Within PBEsol, NbNiSi (space group F4̄3m, #216) (remark: doubtful) is found to have a density of states within about 0.4 eV of the Fermi level of 0.851 states/eV per atom.
Within PBEsol, InGa₅N₄As₂ (space group Cm, #8) (under uniaxial strain of +1.5% in the [010] direction) (remark: doubtful) is found to have a density of states within about 0.4 eV of the Fermi level of 0.037 states/eV per atom.
When TaC (B1, Fm-3m) is measured, the shear modulus is 220 GPa (300 K). When TaC (Fm-3m) is measured, the Young's modulus is 560 GPa. Within PBE, TaC (tantalum carbide) (space group P6₃mc, #186) is found to have a density of states within about 0.4 eV of the Fermi level of 0.425 states/eV per atom, a shear modulus (Hill average) of 62.25 GPa, a Young's modulus (Hill average) of 170.8 GPa, an elastic constant C11 of 305.3 GPa, an elastic constant C12 of 181.6 GPa and an elastic constant C13 of 190.9 GPa.
Within r2SCAN, Sn₂WMoS₈ (space group Pmm2, #25) is found to have a density of states within about 0.4 eV of the Fermi level of 0.294 states/eV per atom.
V5B2Si (space group I4/mcm) (+1% uniaxial strain along [110]) was studied in r2SCAN, where its density of states within about 0.4 eV of the Fermi level equals 0.403 states/eV per atom, its energy relative to the unstrained cell equals 1.457 meV/atom and its uniaxial stress, positive in tension equals 4.173 GPa.
Within PBEsol, VNbO₄ (space group Cmmm, #65) ((110)-layered antiferromagnetic order) is found to have a density of states within about 0.4 eV of the Fermi level of 0.584 states/eV per atom, a largest spin moment on one atom of 1.136 μB and an energy relative to the ferromagnetic start of 27.79 meV per V atom.
AuCu₂Sn₃ (space group Cm, #8) was studied in LDA, where its density of states within about 0.4 eV of the Fermi level equals 0.364 states/eV per atom.
Sc₅Sn₃ (space group P6₃/mcm, #193) (lattice parameters set to Ti₅Sn₃ values) was studied in MS2, where its density of states within about 0.4 eV of the Fermi level equals 0.673 states/eV per atom.
Ti₂Pt₂GeSi (space group Pmn2₁, #31) was studied in r2SCAN (remark: doubtful: the average over energy may be far from the value at the Fermi level itself, and can even change the other way), where its density of states within about 0.4 eV of the Fermi level equals 0.386 states/eV per atom.
CrTiWN₃ (space group P3m1, #156) was studied in LDA (remark: doubtful), where its density of states within about 0.4 eV of the Fermi level equals 0.760 states/eV per atom.
In₃Cu₅O₄ (space group C2/m, #12) was studied in PBE, where its density of states within about 0.4 eV of the Fermi level equals 0.097 states/eV per atom.
Within PBEsol, Hf₄AuCuAl₆ (space group C2/m, #12) ((001)-plane biaxial strain: +1%) is found to have a density of states within about 0.4 eV of the Fermi level of 0.651 states/eV per atom, an energy relative to the unstrained cell of 2.925 meV/atom and a mean in-plane stress, positive in tension of 2.848 GPa.
Nb6SiC2N3 (space group Amm2) (+0.8% uniaxial strain along [001]) was studied in r2SCAN, where its density of states within about 0.4 eV of the Fermi level equals 0.484 states/eV per atom, its energy relative to the unstrained cell equals 0.533 meV/atom and its uniaxial stress, positive in tension equals 2.105 GPa.
Within PBEsol, tetragonal Ruddlesden–Popper La4310 (under uniaxial strain of +0.5% in the [001] direction) is found to have a density of states within about 0.4 eV of the Fermi level of 0.234 states/eV per atom, a spin polarisation near the Fermi level of -9.19 %, an energy relative to the unstrained cell of 0.223 meV/atom and a uniaxial stress, positive in tension of 1.063 GPa.
Within r2SCAN, TiNbO4 (space group P-421m) (remark: doubtful) is found to have a density of states within about 0.4 eV of the Fermi level of 0.404 states/eV per atom and a spin polarisation near the Fermi level of 70.68 %.
HfZrNbN₃ (space group P3m1, #156) ((101̄0)-plane biaxial strain: +3.6%, cell clamped out of plane) was studied in r2SCAN, where its density of states within about 0.4 eV of the Fermi level equals 0.407 states/eV per atom.
Within PBE, Ti3NbAl2C2 (space group P3m1) is found to have a density of states within about 0.4 eV of the Fermi level of 0.363 states/eV per atom.
Pt4GeSi (space group Pmc21) was studied in LDA (VWN), where its density of states within about 0.4 eV of the Fermi level equals 0.214 states/eV per atom.
Mg2ScV (space group Pmmm) (spins ferromagnetic) was studied in r2SCAN, where its density of states within about 0.4 eV of the Fermi level equals 0.753 states/eV per atom, its spin polarisation near the Fermi level equals 2.15 % and its largest spin moment on one atom equals 2.776 μB.
Within PBEsol, TiMoN₂ (space group P3m1, #156) ((101̄0)-plane biaxial strain: -3%) is found to have a density of states within about 0.4 eV of the Fermi level of 0.408 states/eV per atom, an energy relative to the unstrained cell of 42.11 meV/atom and a mean in-plane stress, positive in tension of -23.38 GPa.
MoReSn₂S₈ (space group P3m1, #156) ((0001)-plane biaxial strain: +1.5%) was studied in LDA, where its density of states within about 0.4 eV of the Fermi level equals 0.244 states/eV per atom.
Within LDA, TiZr₂Ta₅Si₄ (space group Cmm2, #35) is found to have a density of states within about 0.4 eV of the Fermi level of 0.583 states/eV per atom.
Within PBEsol, Li₇Sn₂ (space group Cmmm, #65) is found to have a density of states within about 0.4 eV of the Fermi level of 0.170 states/eV per atom.
Ta₂Nb₃TiC₆ (space group Pm, #6) (under uniaxial strain of -3.6% in the [010] direction) was studied in PBEsol, where its density of states within about 0.4 eV of the Fermi level equals 0.334 states/eV per atom, its energy relative to the unstrained cell equals 24.51 meV/atom and its uniaxial stress, positive in tension equals -19.93 GPa.